We ran r²SCAN molecular dynamics on the recoil ejection of NH3 from the surface of reconstructed amorphous Si3N4 with NH2 and NH, plus 3.4 HCl per nm² (kick along the outward normal to the group NH3 as a whole, which has 1 N-Si bond to the surface and whose N lies 2.00 Å below the highest atom, 1.16 nm² cell at 0 K, one trajectory after a recoil of 4.206 eV) (remark: may be off, as the trajectory didn't conserve energy well; a learned potential made the glass) and found that its force pulling the NH3 back (at 125.02 fs) is 0.08 eV/Å.